At the HSE06 level, the Ga$_\text{Si}$–V$_\text{Si}$ complex in zincblende SiGe (an ordered alloy, charge 0, spin 1/2, about C1 symmetry, nucleus: Ga with 4 Ge at 2.42 to 2.56 Å, part of the defect, 4.38 Å from the atom with the most spin) shows a Voronoi atomic spin population ρ of 0.000 electrons, a N$_{s}$↑ − N$_{s}$↓ in the atom's PAW sphere of -0.001 electrons, a spin-up minus spin-down p occupation in the atom's PAW sphere of 0.001 electrons and a d contribution to the site's PAW-sphere spin magnetisation of 0.001 electrons.
At the DD-PBE0 on r²SCAN geometries level, an interstitial metal atom, Fe, in organosilicate low-k dielectric (SiCOH) with [CH3]/[Si] = 2/3 (in the 0 charge state, mean over the most stable site of each cell) (remark: not checked against measurements; the glass is a bond-switching model) shows a dissolution energy with respect to a free Fe atom of -0.57 eV.
According to r²SCAN on HSE06 geometries, the P$_\text{Ge}$–V$_\text{Ge}$ complex in germanium (at the measured lattice, charge -2, spin 1/2, about Cs symmetry, nucleus: Ge with 3 Ge at 2.48 to 2.53 Å, with the most spin, mean of 2 alike) (remark: probably depends on the cell's size; sensitive to the k-mesh; the isotropic part lacks core polarization) has an a$_{iso}$(⁷³Ge) of -165 MHz and a uniaxial part (A∥ − A$_{iso}$)/2 of the Ge-73 hyperfine tensor of -6.05 MHz.
At the r²SCAN+rVV10 level, a loss peak (mostly the O-H stretch of weakly hydrogen-bonded OH bonded to Si; the lower in wavenumber of 2 such) in the infrared difference spectrum (after less before, reacting groups only, field normal to the surface, 20 cm-1 line width) of the step O-H* + MoCl5 → O-MoCl4* + HCl on α-cristobalite SiO2(101) with 4.9 single silanols per nm² (1.6 nm² cell) (remark: not checked against measurements; the product may have lower forms) shows an IR intensity loss per cell (equivalent single line of the same peak height) of 35 km/mol.
According to optB86b-vdW on r²SCAN geometries, Au diffusion by exchange with a vacancy in TiRu (space group Pm-3m) (substitutional on the Ti site, paired with a Ti vacancy, chemical potentials limited by the elemental phases or spontaneous vacancy formation, competing compounds neglected) (remark: the same calculation in r2SCAN missed its lab check; may not be converged with the cell's size; an upper bound; diffusion in real samples may be far faster) has a Ru-rich activation energy for diffusion via equilibrium vacancies of 4.84 eV and a Ti-rich activation energy for diffusion via equilibrium vacancies of 6.37 eV.
At the LAK on r²SCAN geometries level, a Zn atom (bonded to 4 O; 3.83 Å from the defect) at an O vacancy holding two H (charge 0; as two H on metals; the missing O was bonded to 2 In and 2 Zn; nearest metals In at 2.1 Å, Zn at 2.2 Å, Zn at 2.4 Å, In at 2.8 Å and Zn at 3.0 Å) in amorphous In-Zn oxide (In:Zn = 1:2) (remark: such values missed their lab check; a learned potential made the glass; includes a lasting rearrangement of the glass) shows a nuclear quadrupole coupling constant C_Q of ⁶⁷Zn of -16.2 MHz.
At the r²SCAN ΔSCF on r²SCAN+rVV10 geometries level, an N atom (in C8H23HfN4; bonded to 2 C and Hf, and to C of the surface) of reacted Hf(NMe2)4 (split into C8H23HfN4 (on C) and H (on C)) on symmetrically dimerized bare diamond(100)(2×1) surface (surface coverage 0.99 nm⁻²) (remark: its lab check passed, but had no case like this; other products may be lower) shows a N 1s core ionization energy (relative to the vacuum level of the surface with no adsorbate, calibrated using one experimental peak) of 404.84 eV.
At the rev-vdW-DF2 level, outward diffusion of N at the Rh(100) surface (the most weakly bound atom of an adsorbed layer of 5.2 N atoms/nm² (3 per cell), with the others left on the surface, from its most stable site up to 2.15 Å deep to that on the surface) (remark: not checked against measurements) shows an overall electronic energy barrier (w/o ZPVE) of 0.13 eV, a ZPE correction to the activation energy of -0.03 eV and a ν$_{0}$(300 °C) of 8.6e+12 s⁻¹.
According to r²SCAN+rVV10, a single B adatom on monolayer h-BN has a nearest-neighbour distance to N at the preferred adsorption site of 1.61 Å, a height h at the preferred adsorption site, above the top atom of the clean surface of 1.86 Å, a net Bader charge at the lowest-energy adsorption site of 0.31 e and an adatom local spin magnetic moment, magnitude, by Hirshfeld analysis at the energetically most favourable site of 0.54 Bohr magnetons.
According to PBEsol, polar orthorhombic (Pca21) ZrO2 with La on 6.25% of the cation sites and compensating vacancies on 1.56% of the O sites ((001) film at +1% biaxial strain, one quasi-random Zr30La2O63 cell, uniform polarization reversal through the tetragonal structure) (remark: the same calculation in r2SCAN+rVV10 missed its lab check; the tetragonal structure is distorted; real films switch at far lower fields) has an E$_{c}$,int from the path's maximum slope, forward direction of 13.5 MV/cm and an intrinsic coercive field from max. dE/dP along the path, backward switching of 8.4 MV/cm.
At the DD-RSH-CAM level, As on O's site in YAG (Y3Al5O12) (space group Ia-3d) shows a distance between As and its nearest neighbor O in the +7 charge state of 1.69 Å and a Δr(As) from the lattice site, q = +7 of 2.00 Å.
According to HSE06, the Ti$_\text{Al}$–H$_\text{i}$ complex in aluminium nitride (charge +1, spin 1/2, about Cs symmetry, nucleus: Al with 4 N at 1.87 to 1.89 Å, 3.16 Å from the atom with the most spin, mean of 2 alike) (remark: this charge is never the stable one) has an aluminum-27 nuclear quadrupole coupling eQV_zz/h of -2.25 MHz, a η$_{Q}$ of 0.20, a Voronoi atomic spin population ρ of 0.004 electrons, a N$_{s}$↑ − N$_{s}$↓ in the atom's PAW sphere of 0.001 electrons and a spin-up minus spin-down p occupation in the atom's PAW sphere of 0.002 electrons.
According to rev-vdW-DF2, Ni(CH$_{2}$CHCH$_{2}$)$_{2}$ (g) + 12 O$_{3}$ (g) = Ni (s) + 6 CO$_{2}$ (g) + 5 H$_{2}$ (g) + 12 O$_{2}$ (g) (remark: this method missed its lab check, putting depositions too far uphill) has a ΔE$_{el}$ for the reaction of -40.27 eV, a Gibbs free energy change at 200 °C for gaseous reactants and products each at 1 bar of -47.11 eV, a Gibbs free energy change at 300 °C for gaseous reactants and products each at 1 bar of -48.42 eV and a Gibbs free energy change at 400 °C for gaseous reactants and products each at 1 bar of -49.71 eV.
According to r²SCAN on r²SCAN+rVV10 geometries, the reaction Si-N + H2 → Si-H + H-N of one molecule with one Si-N bond in a-Si$_{4}$O$_{5}$N$_{2}$ (N bound to 3 Si is displaced from Si with 2 O and 2 N ligands, at a single representative 1.74 Å bond forming Si–N–Si angles of 115° and 126°) (remark: barely checked against measurements; a learned potential made the glass; probably about 0.2 eV too low, to judge by coupled cluster on molecules; the highest of 3 saddles) has a transition-state energy relative to the gas-phase molecule and pristine glass of 2.86 eV and an energy barrier relative to the most stable pre-reaction complex at the bond of 2.74 eV.
According to DD-r²SCAN, the Al$_\text{Sn}$–Ta$_\text{Sn}$ complex in rutile tin(IV) oxide (most stable geometry for each charge state) (remark: not checked against measurements) has an Ω$_{rel}$ at q = 0 of -9.3 Å^3, a slope of the defect formation energy versus biaxial strain in the (001) plane (tensile positive) for charge state 0 of 108 meV/% and a strain derivative of the defect formation energy under uniaxial tension along [100], charge state 0 of 22 meV/%.
According to RPBE//rev-vdW-DF2, AlClF$_{2}$* → AlF$_{2}$* + Cl* on the Al-terminated Ni$_{2}$Al$_{3}$(10-11) surface (remark: this method puts whole depositions too far uphill) has a reaction energy with each species adsorbed separately of 0.14 eV.
According to B3LYP-D4/C-PCM, the first TS on the W–O cleavage pathway for F⁻ attack on the WO$_{3}$ model cluster WO$_{2}$(OH)-OWO$_{2}$OH in aqueous solution (2 further explicit waters, etchant at 1 mol/L, a path on which the metal first binds the new group; at this point: W-F forms) has a W-O bond distance (bond to the leaving group) of 1.850 Å, an unsigned wavenumber of the imaginary mode of 104 cm-1, an interatomic distance r(W-F) for the developing bond of 2.851 Å and a ∠(incoming group···central atom–leaving group) of 79 degrees.
At the r²SCAN-D4/SMD//B3LYP-D4 with no outer waters level, the aqueous conversion of [WOF(OH)3]⁻ (distorted trigonal bipyramidal, doublet) to [WOF(OH)3(H2O)]⁻ (octahedral, doublet) (water in the balanced reaction taken as liquid) (remark: not checked against measurements) shows a ΔG° at 25 °C of 7.5 kJ mol⁻¹.
At the r2SCAN level, a Zn atom (bonded to 4 O; 3.82 Å from the defect) at an O vacancy holding one H (charge +1; as H on metal; the missing O was bonded to 1 In and 2 Zn; nearest metals Zn at 1.9 Å, In at 1.9 Å, Zn at 2.4 Å, In at 3.4 Å and In at 3.5 Å) in amorphous oxide of In and Zn in the atomic ratio 2:1 (remark: such values missed their lab check; a learned potential made the glass) shows a nuclear quadrupole coupling constant C_Q of ⁶⁷Zn of -22.2 MHz and an asymmetry parameter η of the electric field gradient tensor of 0.17.
At the harmonic transition-state theory on r²SCAN+rVV10//rev-vdW-DF2 level, the elementary reaction AlH2(Cp)* → AlH$_{2}$* + (Cp)* at the Al/Ir-terminated (110) face of IrAl (remark: the same calculation in rev-vdW-DF2 missed its lab check on barriers; a bond is so stretched that an adsorbate may be little more than its pieces; an adsorbate's ring lies on the surface, and has nearly left its metal; the barrier may be far too high, as the path may not begin at the reactant's lowest pose) shows a log10 of the forward rate coefficient in s⁻¹ at 200 °C of -7.4, a log10 of the forward rate coefficient in s⁻¹ at 300 °C of -3.9 and a log10 of the forward rate coefficient in s⁻¹ at 400 °C of -1.4.
At the HSE06 on r²SCAN geometries level, a Zn atom (bonded to 5 O; 4.00 Å from the defect) at interstitial H (charge -1; as H on metal; nearest metals Zn at 1.6 Å, Zn at 1.7 Å, Ga at 2.5 Å, Zn at 2.9 Å and Zn at 2.9 Å) in amorphous oxide of Ga and Zn in the atomic ratio 1:2 (remark: such values missed their lab check; a learned potential made the glass; usually not the lowest form at this charge; includes a lasting rearrangement of the glass; the sign means little, as η is near 1) shows a nuclear quadrupole coupling constant C_Q of ⁶⁷Zn of 30.9 MHz.
According to G0W0@ωB97X-D3(BJ)//ωB97X-D3(BJ), gaseous ScCl3(AsH3) (name: (arsine)trichloroscandium) (remark: not checked against measurements) has a binding energy of occupied level 1 counted down from the HOMO, degenerate levels counted once of 11.3 eV, a binding energy of occupied level 2 counted down from the HOMO, degenerate levels counted once of 11.8 eV, a binding energy of occupied level 3 counted down from the HOMO, degenerate levels counted once of 12.3 eV, a binding energy of occupied level 4 counted down from the HOMO, degenerate levels counted once of 12.4 eV, a binding energy of occupied level 5 counted down from the HOMO, degenerate levels counted once of 13.1 eV and a binding energy of occupied level 6 counted down from the HOMO, degenerate levels counted once of 14.9 eV.
At the harmonic transition-state theory on r²SCAN+rVV10//rev-vdW-DF2 level, the surface reaction SiICH$_{2}$CHCH$_{2}$_ads → CH$_{2}$CHCH$_{2}$_ads + SiI_ads at the Co/Si-terminated (110) surface of CoSi$_{2}$ (remark: the same calculation in rev-vdW-DF2 missed its lab check on barriers) shows a log10 of the reverse rate constant in s⁻¹ at 300 °C, per site at unit coverages of 2.3.
At the r²SCAN+rVV10 level, the band of the bend of OH bonded to Ga and In (the higher in wavenumber of 2 such; one mode per cell) at the reacting site before the step O-SiH2(NHtBu)* + H2O → O-SiH2(OH)* + tBuNH2 (earlier: SiH2(NHtBu)2 binds at O-H and loses NHtBu as tBuNH2) on amorphous InGaZnO4 with 6.9 OH per nm² (1.2 nm² cell) (remark: such values missed their lab check in r2SCAN+rVV10; one small patch, and a learned potential made the glass) shows a ν̃_harm of 1148 cm-1 and a harmonic wavenumber with deuterium substituted for hydrogen of 852 cm-1.
According to r²SCAN+rVV10, the ligand transfer F* + BCl3 → Cl* + BFCl2, which hands Cl to a top In atom (originally bonded to 6 F; already with 2 Cl in place of as many F) on InF$_{3}$ (01-12) surface (lateral cell area of 1.17 nm²) (remark: this method missed its lab check on barriers; the saddle may be that of another motion) has an E$_{a}$ from the adsorbed state of 0.91 eV, a TS energy relative to separated reactants of -0.43 eV and a reverse barrier (from the adsorbed state) of 1.12 eV.
At the HSE06 level, a Bi$_\text{Te}$ center in CdMg$_{3}$Te$_{4}$ (space group P-43m) (ordered phase of the alloy) shows a distance between Bi and its nearest neighbor Cd in the 0 charge state of 2.82 Å and a Δr(Bi) from the lattice site, q = 0 of 0.18 Å.
According to HISS, the Zr$_\text{Ga}$–V$_\text{Ga}$ complex in beta-gallium sesquioxide (4-fold O-coordinated Ga site (mean distance 1.84 Å) and 4-fold O-coordinated Ga site (mean distance 1.84 Å), total magnetic moment 2 μB for q = 0 and 1 μB for q = -1) (remark: it has rearranged away from the named sites; one charge is never the lowest (negative U); such values missed their lab check) has a full width at half maximum of the emission band at 0 K for electron capture at charge 0 of 0.58 eV.
At the HISS level, an N dangling bond backed by two Si, with the N replaced by O, near the interface of Si$_{3}$N$_{4}$ on polar GaN (2.7 Å into amorphous Si$_{3}$N$_{4}$ from interface 1 (Ga face, (0001), of GaN)) (remark: one site in one model; not checked against measurements) shows a ΔE of passivation with O$_{2}$ and N$_{2}$ molecular references at E$_{F}$ = E$_{midgap}$(GaN), negative = exothermic of -4.87 eV.
At the r2SCAN level, an O atom (bonded to 1 In and 2 Ga; 3.30 Å from the defect) at interstitial H (charge -1; as H on metal; nearest metals Zn at 1.7 Å, Zn at 1.7 Å, Ga at 2.6 Å, Ga at 3.1 Å and In at 3.3 Å) in In-Ga-Zn oxide (amorphous, 1:4:1 metal atomic ratio) (remark: not checked against measurements; a learned potential made the glass; usually not the lowest form at this charge; without the cell's charged background, about 0.2 eV higher per unit of positive charge; with the core hole its sign may differ) shows an initial-state ΔBE(O 1s) vs. the O mean in the defect-free film of 0.65 eV and an initial-state ΔBE(O 1s) vs. the same atom without the defect of 0.05 eV.
According to r2SCAN, a (110)-oriented surface of barium metastannate (space group Pm-3m) (cubic perovskite, 17.5 Å slab, stepped surface, 5.84 × 8.27 Å surface cell, O atom 1.24 Å below the outermost atom) (remark: may depend on the slab's thickness) has a net Bader charge of -1.35 e and a shortest oxygen-tin distance of 2.075 Å.
According to HSE06 (relaxed in HSE06), an H at an O vacancy site in amorphous In Hf oxide with In and Hf in the atomic ratio 5:1 (Fermi level at the CB minimum, reservoirs ½O$_{2}$ and ½H$_{2}$) (remark: a learned potential made the glass; not checked against measurements) has a standard deviation of the formation energy over sites, charge state +1 of 0.37 eV.
According to HSE06 ΔSCF on r²SCAN geometries, a Zn atom (with a share of the trapped electrons; neighbours O at 2.00, 2.06 and 2.16 Å; nearest metal Zn at 2.53 Å; 6.23 Å from the defect) at interstitial H (charge -1; as a hydroxyl; nearest metals Ga at 2.5 Å, In at 2.7 Å, In at 3.0 Å, Ga at 3.1 Å and Zn at 3.1 Å) in In-Ga-Zn oxide (amorphous, 1:2:1 metal atomic ratio) (remark: not checked against measurements; a learned potential made the glass; it may ionize in a larger cell; metals trap two of the electrons, and in HSE06 such forms are almost never as stable as charge +1; without the cell's charged background, about 0.2 eV higher per unit of positive charge) has a Zn 2p core-level binding energy shift relative to the Zn average in the defect-free film of -0.54 eV.